| Crystal | Space group | Functional | Bulk modulus B0 [GPa] |
|---|---|---|---|
| Rb7BaHfNb7O24 | R3m | r2SCAN | 115 |